Calculated properties

r2SCAN on HSE06 geometries run on alpha-Al2O3 (R-3c), Cl on O's site next to a vacancy of Al, charge +1, spin 1/2, about C1 symmetry, nucleus: Al with 6 O at 1.81 to 2.01 Å, 1.92 Å from the atom with the most spin (remark: the ground state is unsure) finished: quadrupole coupling eQVzz/h of ²⁷Al = -4.97 MHz, net spin on the atom (in its Voronoi cell) = -0.005 electrons